Computed values

With HSE06+D3, we obtain for zinc aluminum telluride (ZnAl2Te4) (space group I-42m) a calculated minimum direct band gap of 2.33 eV, a volumetric mass density of 5.17 g cm⁻³ and an energy relative to competing phases of 5 meV/atom. In the lab, ZnAl2Te4 (defect chalcopyrite, I-4) shows a density of 4.95 g/cm³ (structure assignment uncertain).
Calculations on glaserite-type K3Na(SeO4)2 (space group P-3m1) with HSE06 yield a calculated minimum direct band gap of 5.96 eV.
Calculations on F14PdSb2 (space group P-1) with HSE06 yield a calculated minimum direct band gap of 2.35 eV.
With r2SCAN, we obtain for potassium holmium aluminum carbide (KHo2Al7C7) (space group P-6m2) (remark: 4f levels left out) a calculated minimum direct band gap of 1.28 eV.
Calculations on barium phosphide (Ba3P2) (space group R-3c) with HSE06 yield a calculated minimum direct band gap of 1.59 eV.
With HSE06, we obtain for ClF3Sn (space group I4mm) a calculated minimum direct band gap of 4.20 eV.
With HSE06, we obtain for Br5ClSr3 (space group P4/nmm) a calculated minimum direct band gap of 5.51 eV.
Calculations on ordered In0.5Al0.5Se (space group I4/mcm) with HSE06 yield a calculated minimum direct band gap of 0.42 eV.
With HSE06, we obtain for CeNNaTe (space group P4/nmm) a calculated minimum direct band gap of 1.52 eV.
Calculations on perovskite calcium hafnium sulfide with HSE06 yield a calculated minimum direct band gap of 2.32 eV.
Calculations on lead platinum iodide (Pb6PtI14) (space group P-1) with HSE06 yield a calculated minimum direct band gap of 2.26 eV.
With r²SCAN+rVV10, we obtain for MgZnSe2 (space group P-4m2) a calculated minimum direct band gap of 1.80 eV.
Calculations on LiN3Si2 (space group Cmc2_1) with r2SCAN yield a calculated minimum direct band gap of 6.19 eV.
Calculations on thallium bismuth oxide (TlBiO2) (space group I-4) with r²SCAN+rVV10 yield a calculated minimum direct band gap of 2.48 eV.
With HSE06, we obtain for potassium tetrafluoropalladate(II) (K2PdF4) (space group I4/mmm) a calculated minimum direct band gap of 4.51 eV.
With r²SCAN+rVV10, we obtain for beta-Li3N (space group P63/mmc) a calculated minimum direct band gap of 2.73 eV.